Calculations on AuGaTe2 (I-42d, no. 122) with r²SCAN+rVV10 yield a calculated band gap Eg of 0.00 eV.
Calculations on brannerite-type cadmium metavanadate (C2/m, no. 12) with r²SCANh yield a calculated band gap Eg of 3.50 eV.
Calculations on Cu3SiSe3 (R-3, no. 148) with r²SCANh yield an ion-clamped dielectric constant of 7.01, a lowest Γ-point optical vibrational wavenumber of 35 1/cm and a highest Γ-point phonon frequency including LO–TO splitting of 482 1/cm.
Calculations on B6TeO12 (Pnnm, no. 58) (temperature: 300, mass of: B, mass: 27.0) with Boltzmann equation in r²SCAN, with B's mass set to 27 yield an off-diagonal share of the phonon thermal conductivity at 300 K from r2SCAN Boltzmann transport with one atomic species assigned a different mass of 1.10 %, a r2SCAN BTE 4ph share of heat-carrying phonon scattering at T = 300 K with mass substitution on one element of 2.3 %, a mean free path Λ50 at which the normalized cumulative κ_lat reaches 0.5 (r²SCAN BTE, one element's mass modified, T = 300 K) of 161.8 nm, a BTE-calculated LTC along the a axis at 300 K using r2SCAN with one element assigned a different mass of 26.61 W/(m K), a κL along b at 300 K (r2SCAN, phonon BTE, modified mass for one element) of 35.47 W/(m K) and a lattice thermal conductivity along the c axis at 300 K (BTE, r2SCAN, one element's mass modified) of 28.13 W/(m K).
With DFT-HSE06, we obtain for CH3NH3Na2InSi(BF4)2F6 (R3m, no. 160) a calculated band gap Eg of 6.07 eV.
With DFT-r2SCAN, we obtain for InAl2F9 (P321) a shear elastic modulus of 43 GPa and a modulus of elasticity in tension of 84 GPa.
Calculations on Ru3V2O10 (P42/mnm) with DFT-r2SCAN yield an average volume per atom of 10.2 Å³ per atom.
With DFT-r2SCAN, we obtain for Li2Ba4SrGa2P4H2S2 (Pm) a K0 of 44 GPa.
Calculations on MgSe2 (Pnnm, no. 58) with r²SCAN+rVV10, harmonic yield a min ω_opt(Γ) (r2SCAN, < 0 if imaginary) of 54 1/cm, a highest Γ-point phonon frequency without LO-TO splitting (r2SCAN) of 281 1/cm, a lowest r2SCAN vibrational frequency among modes that double the unit cell (negative for an imaginary mode) of 33 1/cm, a largest-magnitude imaginary frequency in the r2SCAN phonon spectrum (shown as negative, 0 if none) of 0 1/cm, a highest lattice vibrational frequency from the r2SCAN meta-GGA of 312 1/cm and a r2SCAN phonon frequency averaged over all modes of 171 1/cm.
With DFT-r2SCAN, we obtain for CaNd3Sc4Te8 (R-3m, no. 166) a theoretical density of 6.06 g/cm³, an energy relative to the most stable decomposition products of 58 meV per atom and an electronic DOS g(EF) of 0.67 per eV per atom.
With DFT-r2SCAN, we obtain for Mg2NbO2F3 (P2/m) a theoretical density of 4.36 g/cm³, an energy relative to the most stable decomposition products of 11 meV per atom and an E_coh of 5.62 eV per atom.
Calculations on FeCo2 (P-3m1, no. 164) with DFT-r2SCAN yield a largest atom-resolved magnetic moment of 2.99 μ_B, a Js of 2.31 T, a magnitude of the spin polarization at the Fermi level of 68 % and an energy by which FM order is favored over the best competing order of 287 meV per magnetic atom.